With r2SCAN+rVV10, we obtain for an O atom (in Cl3HMoO; bonded to H and Mo, and to Hf of the surface) of the adsorbed product of the step O-MoCl4* + H2O → O-MoCl3(OH)* + HCl (earlier: MoCl5 binds at O-H and loses Cl as HCl) on hydroxylated monoclinic HfO2(-111), with 2.3 terminal OH and 2.3 bridging OH per nm² (coverage 0.76 per nm²) (remark: the product may have lower forms) an O–H bond length of 0.96 angstrom, an O–Mo bond length of 2.15 angstrom, an oxygen–hafnium bond distance to the surface of 2.14 angstrom and a height h above the top non-H atom of the adsorbate-free slab of 0.6 angstrom.